{"compound": "Au₄BiSb", "space_group": "F4̄3m, #216", "method": "r2SCAN meta-GGA", "interband ε2 (0.5 eV)": 29, "interband ε2 (0.75 eV)": 39, "interband ε2 (1 eV)": 46, "interband ε2 (1.25 eV)": 30, "interband ε2 (1.5 eV)": 24, "interband ε2 (2 eV)": 21}